Simulation summary

Q: What does PBE0-D3(BJ)/SMD//B3LYP-D4 give for F⁻-induced Mo–O bond scission in the MoO₃ model cluster MoO₂(OH)-OMoO₂OH in water (4 additional explicit water molecules, 1 M etchant, pathway in which the metal first binds the incoming group) (remark: this method missed its lab check; the metal has fewer neighbors than in many solids, so may react far more easily than its film; the metal may hold too few waters; ωB97M-V's barriers on metals are below measured ones; forms with a further bridge, which can be much lower, were left out)?
A: The maximum Gibbs energy rise from the reactants or any minimum to a later transition state at 25 °C is 27.7 kJ/mol and the base-10 logarithm of the per-bond Eyring rate in s⁻¹ at 25 °C and an etchant concentration of 1 mol L⁻¹ is 7.9.

Task: estimate the transition-state theory on RPBE//r2SCAN+rVV10 result for the etch step (*NH)(*O)2SiF + HF(g) + NH3(g) → (*O)2SiF2···*NH2 + NH3(g) (HF adding across the Si-N back bond, with NH3 as the proton's relay; NH in place of one of the site's O neighbours) on α-cristobalite SiO₂(101) with 4.9 ≡Si-OH per nm² (one OH per surface Si bearing it) (1.63 nm² supercell) (remark: r2SCAN+rVV10 missed its lab check on barriers; a higher saddle may lie on the way; the saddle covers only a later part of the step; this method's largest rise lies between other states).
Answer: log10 of the rate constant (s⁻¹) from the adsorbed state at 25 °C -1.0, log10 of the rate constant (s⁻¹) from the adsorbed state at 250 °C 4.8 and log10 of the rate constant (s⁻¹) from the adsorbed state at 600 °C 7.9

Q: What does optB88-vdW//rev-vdW-DF2 give for the reaction Rh(MeCp)(chd)* → Rh(MeCp)* + chd* on Rh(111) precovered with 5.7 NH per nm² (1.57 nm² cell, chd: 1,3-cyclohexadiene) (remark: the same calculation in rev-vdW-DF2 missed its lab check on clean surfaces' barriers; DFT didn't follow the whole path; it binds differently on the clean surface; the clean surface's value is doubtful)?
A: The E_TS(covered) − E_TS(clean), both relative to the gas phase is 0.77 eV.

Q: What does DFT-r2SCAN give for Mn on Ti's site in Pb2ZrTiO6 (R3m)?
A: The number of unpaired electrons in the 0 charge state is 3, the number of unpaired electrons in the -1 charge state is 4, the number of unpaired electrons in the -2 charge state is 5, the μ_Mn in the PAW sphere at defect charge state q = 0 is 2.79 μB, the μ_Mn in the PAW sphere at defect charge state q = -1 is 3.67 μB and the μ_Mn in the PAW sphere at defect charge state q = -2 is 4.45 μB.

Task: estimate the DFT-HSE06 result for a complex of vanadium incorporated on the Si sublattice and a vacant C site in 4H-SiC (P6₃mc) (4H polytype, charge +2, spin 1/2, on the hexagonal site of C and the quasi-cubic site of Si, about Cs symmetry, nucleus: Si with 4 C at 1.88 to 1.91 Å, 3.31 Å from the atom with the most spin) (remark: the isotropic part lacks core polarization).
Answer: A_iso(²⁹Si) -26.6 MHz and anisotropic part b of the silicon-29 hyperfine interaction (where A∥ = a + 2b) -2.05 MHz

Task: estimate the RPBE ΔSCF on r2SCAN+rVV10 geometries result for a Si atom (in C2H6ClSi; bonded to 2 C and Cl, and to Si of the surface) of reacted SiMe2Cl2 (split into C2H6ClSi (on Si and Ti) and Cl (on Ti)) on bare, unpassivated (001) surface of the C54 polymorph of TiSi₂ (0.64 nm⁻² coverage) (remark: not checked against measurements; the thin slab distorts; the surface is metastable, as it has a lower form; other products may be lower).
Answer: core-level Si 2p3/2 binding-energy shift (relative to Si bonded to 2 C and 2 Cl in gaseous SiMe2Cl2, after adding the adsorbate-free surface's work function) -3.39 eV

Q: What does PBEsol at r2SCAN's lattice give for the Si–Ta complex (Si_Hf–Ta_Hf) in HfO₂ (Pca2₁) (charge +1, C1 symmetry, local vibrational mode: the 2nd highest of 3, mainly a stretch of O-Si) (remark: its lab check passed, but had no case like this; the structure may be metastable in r2SCAN)?
A: The mode frequency (harmonic) is 828 cm-1.

Task: estimate the r2SCAN + defect scattering theory result for interstitial N next to a vacancy of Ru in Ru (P63/mmc).
Answer: isotropic average of the dilute-limit defect resistivity per at.% 9.65 μΩ cm per at.%, specific residual resistivity along the a axis (dilute limit) 10.3 μΩ cm per at.% and c-axis residual resistivity per atomic percent in the dilute limit 8.37 μΩ cm per at.%

Task: estimate the r2SCAN+rVV10 result for Ru(EtCp)2 adsorbed on bare wurtzite ZnO(10-10) (intact molecule, surface coverage 0.54 nm^-2).
Answer: shortest bond from adsorbate Ru to surface Zn 2.85 Å, largest Ru-C bond length change upon adsorption 0.047 Å and largest change in C-C bond length on adsorption 0.015 Å

Task: estimate the r2SCAN on r2SCAN+rVV10 geometries result for a C atom (in CH3; bonded to 3 H, and to Al of the surface) of reacted AlMe3 (split into C2H6Al (on Al and O) and CH3 (on Al)) on OH-terminated α-Al₂O₃(11̄02) with terminal and bridging OH densities of 4.1 and 4.1 nm⁻², respectively (0.82 nm⁻² coverage) (remark: other products may be lower).
Answer: C Bader charge (ground state) -0.62 e, final-state partial charge on C from Bader analysis, including the charge of the core hole -1.35 e and core-hole-induced increase in the adsorbate's Bader electron count (overestimates CT) 0.19

Q: What does DFT-r2SCAN give for the Li–vacancy complex (Li_Ga–Va_O) in beta-Ga₂O₃ (C2/m) (charge -2, on the O site with 3 Ga at 1.84 to 1.94 Å and the Ga site with 6 O at 1.94 to 2.07 Å, atom: Ga with 3 O at 1.90 to 1.95 Å and 1 Ga at 2.46 Å, 1.6 Å from the defect) (remark: the vacancy's electrons may be shared out unevenly)?
A: The net Bader charge on Ga in the ground state is 1.30 e and the Bader charge difference Δq of Ga (defective minus pristine crystal) is -0.61 e.

Task: estimate the r2SCAN+rVV10//rev-vdW-DF2 result for the dissociation of adsorbed Zn(C₂H₅)₂F into adsorbed Zn(C₂H₅)₂ and F on W(110) (remark: this method puts whole depositions too far uphill; an adsorbate has partly split).
Answer: reaction energy at infinite separation of the adsorbed species -0.22 eV

Task: estimate the DD-PBE0 on HSE06 geometries result for Cd on Ga's site next to Ge on Ga's site in wurtzite GaN (P63mc) (charge +1, spin 1/2, about C1 symmetry, nucleus: Ge with 4 N at 1.83 to 1.89 Å, part of the defect, 3.92 Å from the atom with the most spin).
Answer: ⁷³Ge NQCC (eQV_zz/h) 14.3 MHz and spin density integrated over the atom's Voronoi cell -0.001 electrons

Task: estimate the DFT-r2SCAN result for Y,Ta-codoped polar orthorhombic HfO₂ (Pca2₁) with 6.25% Y and 6.25% Ta on the cation sites (+2% biaxially strained (001) film, disorder represented by a single Hf₂₈Y₂Ta₂O₆₄ SQS, concerted polarization flip via Pbcm as the oxygens pass between cations from one side of their plane to the other) (remark: not checked against measurements).
Answer: ferroelectric switching barrier 186.7 meV per formula unit, energy of the switched state referenced to the as-built state, dopants staying on the same sites 0.3 meV per formula unit and c-axis spontaneous polarization, half the polarization change on switching 73.7 μC/cm2

Task: estimate the DFT-r2SCAN result for an unsupported (001) film with a thickness of 0.73 nm, made of HfSi₂ (Cmcm) (4-atomic-layer-thick film) (remark: this method missed its lab check on elements' work functions).
Answer: work function 4.41 eV

Q: What does r2SCAN+rVV10 give for the reaction 1/2 O2(g) → O(surface) on (111) surface of CoSi₂, terminated by a Si-Co-Si trilayer and initially bare, after adsorbing 16.4 O per square nanometre (1.10 nm² supercell) (remark: not checked against measurements; a rebuilt layer, which a real surface needn't reach; the slab may be too thin)?
A: The mean energy of reaction for building up this coverage from zero is -4.26 eV and the mean energy change of the reaction on going from 12.8 nm⁻² to this coverage is -4.68 eV.

Q: What does CCSD(T)//ωB97X-D3(BJ) give for the exchange reaction TiH₂I₂(g) + BH₃(g) → TiH₃I(g) + BH₂I(g) (remark: not checked against measurements)?
A: The heat of reaction ΔH at 298 K is 134.1 kJ/mol.

Task: estimate the DD-RSH-CAM result for Au on Dy's site in Dy2O3 (Ia-3) (on the 24d site with 6 O neighbours at a mean 2.28 Å) (remark: this charge state isn't settled).
Answer: closest gold–oxygen distance, charge state +3 1.98 Å, off-center displacement of Au (charge state +3) 0.80 Å, closest gold–oxygen distance, charge state +1 1.97 Å, off-center displacement of Au (charge state +1) 0.19 Å, closest gold–oxygen distance, charge state 0 1.97 Å and off-center displacement of Au (charge state 0) 0.22 Å

Task: estimate the ωB97M-V/SMD//B3LYP-D4 result for the aqueous cleavage of the Ge-Ge bond of GeH-Ge at a corner of a ten-atom cage cut from germanium and capped with H, as on a (111) face (a cluster model of germanium) by HF2⁻ (3 further explicit waters, etchant at 1 mol/L, direct path with no adduct) (remark: this method missed its lab check; no saddle was found, so a constrained structure stands in for it).
Answer: free energy of transition state TS1 above the separated reactants, Ge-F formation, Ge-Ge breaking and transfer of 2 H, 25 °C 148.3 kJ/mol

Task: estimate the rev-vdW-DF2 with HSE06 band edges result for Y on Mg's site in MgZnSe2 (P-4m2) (an ordered alloy, with the pure elements as reservoirs) (remark: not checked against measurements).
Answer: energy of defect formation with the Fermi level at the gap centre -0.66 eV and defect charge state q (E_F at midgap) 1 e

Q: What does HSE06 ΔSCF on r2SCAN+rVV10 geometries give for a C atom (in C6H18N3Sn; bonded to 3 H and N; one of 6 alike) of the adsorbed product of the step O-H* + Sn(NMe2)4 → O-Sn(NMe2)3* + HNMe2 on Ge(100)-(2×1) with every dimer capped by one OH and one H, the OH groups aligned on one side of the row (0.78 nm⁻² coverage) (remark: its lab check passed, but had no case like this; the product may have lower forms)?
A: The BE(C 1s) relative to E_vac of the surface prior to adsorption (single-line experimental calibration) is 290.33 eV.

Task: estimate the rev-vdW-DF2 result for the reaction Mo((CH3)3CN)2(N(CH3)2)2* → Mo((CH3)3CN)(N(CH3)2)2* + (CH3)3CN* on Mo(321) precovered with 1.8 (CH3)3CN per nm² (supercell area of 1.67 nm²) (remark: this method missed its lab check on clean surfaces' barriers; it may split as it lands).
Answer: transition-state energy relative to the adsorbed reactant 0.63 eV

Q: What does PBEsol on r2SCAN+rVV10 geometries give for a shorted capacitor of tetragonal (P4mm) KNbO3 (001) between Au(001) electrodes (16 cation planes thick, ending in NbO2 below and KO above, fcc Au strained to fit the film, abrupt single-domain model, polarized toward the top interface, reached by spontaneous reversal from the opposite polarity) (remark: the same calculation in HSE06 missed its lab check; sensitive to the k-mesh; a band edge is near the Fermi level in r2SCAN+rVV10, so carriers may spill into the film)?
A: The electron injection barrier at the electrode from which the polarization points away is 0.08 eV, the electron Schottky barrier height with polarization pointing toward the interface is 1.23 eV, the hole barrier height for polarization directed away from the interface is 1.48 eV and the hole barrier height for polarization directed toward the interface is 0.32 eV.

Q: What does DFT-HSE06 give for a Ga antisite on the P site in 3C-GaP (total magnetic moment 3 μB for q = +1 and 2 μB for q = 0) (remark: the spin is unsure)?
A: The E(+1/0) - E_VBM is 0.45 eV and the E_CBM - E(+1/0) is 1.80 eV.

Q: What does rev-vdW-DF2 give for the band of the bend of OH bonded to Hf and two Zr (the higher in wavenumber of 2 such; one mode per cell) at the reacting site before the step O-HfCl3* + H2O → O-HfCl2(OH)* + HCl (earlier: HfCl4 binds at O-H and loses Cl as HCl) on hydroxylated monoclinic ZrO2(-111), with 4.5 bridging OH per nm² (1.3 nm² cell) (remark: not checked against measurements)?
A: The infrared intensity I_⊥ (per cell, field perpendicular to the surface plane) is 36 km/mol.

Task: estimate the DFT-r2SCAN result for an O atom (bonded to 2 Ga and 2 Zn; 2.89 Å from the defect) at interstitial H (charge +1; as a hydroxyl; nearest metals Zn at 2.4 Å, Ga at 2.5 Å, In at 2.7 Å, Zn at 2.8 Å and Zn at 2.9 Å) in amorphous oxide with a metal composition of In:Ga:Zn = 1:2:1 (remark: such values missed their lab check; a learned potential made the glass).
Answer: electric quadrupole coupling constant C_Q of the O-17 nucleus 3.09 MHz and quadrupolar asymmetry parameter η_Q 0.62

Q: What does LAK with a full core hole on r2SCAN geometries give for an O atom (of a hydroxyl; neighbours Zn at 1.97 Å (which has 4 O), Ga at 2.21 Å (5 O), In at 2.25 Å (6 O); H at 0.968 Å; 0.97 Å from the defect) at interstitial H (charge +1; as a hydroxyl; nearest metals Zn at 2.5 Å, Ga at 2.7 Å, In at 2.8 Å, Zn at 2.9 Å and Zn at 3.0 Å) in low-density a-InGaZnO₄ model with ρ = 5.53 g·cm⁻³ (broadened by 1 eV, energy scale aligned to the experimental peak of ZnO) (remark: not checked against measurements; a learned potential made the glass)?
A: The O K-edge XAS peak cross-section (1st of 3 peaks) is 1.32 Mb, the O K-edge XAS peak cross-section (peak 2 of 3) is 0.69 Mb and the O K-edge XANES intensity at the top of peak 3 of 3 (as a cross section) is 0.66 Mb.

Task: estimate the DFT-r2SCAN result for the N–P complex (N_O–P_Si) in zircon-type ZrSiO₄ (charge 0, Cs symmetry, local vibrational mode: the highest of 2, mainly a stretch of P-N) (remark: its lab check passed, but had no case like this).
Answer: Δω_harm (¹⁴N → ¹⁵N at the defect N) -24.6 cm-1

Q: What does RPBE give for volume diffusion of O in fcc Au (remark: the same calculation in r2SCAN missed its lab check)?
A: The hopping barrier of interstitial O is 0.51 eV.

Task: estimate the LAK on r2SCAN geometries result for an O atom (bonded to 2 In and 1 Ga; 2.99 Å from the defect) at interstitial H (charge +1; as a hydroxyl; nearest metals Ga at 2.5 Å, Ga at 2.6 Å, Ga at 2.8 Å, Ga at 2.9 Å and In at 3.1 Å) in a-InGaO (In:Ga = 1:2) (remark: such values missed their lab check; a learned potential made the glass; includes a lasting rearrangement of the glass).
Answer: electric quadrupole coupling constant C_Q of the O-17 nucleus 4.88 MHz

Task: estimate the LAK on r2SCAN geometries result for an O atom (bonded to 2 In and 1 Ga; 3.44 Å from the defect) at interstitial H (charge -1; as H on metal; nearest metals In at 1.9 Å, In at 1.9 Å, In at 2.8 Å, Ga at 3.0 Å and Ga at 3.1 Å) in amorphous oxide with a metal composition of In:Ga:Zn = 2:3:1 (remark: such values missed their lab check; a learned potential made the glass; usually not the lowest form at this charge; includes a lasting rearrangement of the glass).
Answer: electric quadrupole coupling constant C_Q of the O-17 nucleus 4.65 MHz

Task: estimate the PBEsol (partly with r2SCAN force constants) + T-matrix result for a substitutional Y atom in diamond cubic Si (Fd3̄m) (defect charge -1, Y relaxes away from the ideal site) (remark: not checked against measurements; from a small supercell, whose images affect the defect strongly; rough, as it relaxed to another structure than r2SCAN's; that move may be an artifact of one k-point; rough, as its distortion may be an artifact of one k-point).
Answer: frequency of the lowest phonon-scattering resonance, sharp or broad, determined from scattering phase shifts 1.5 THz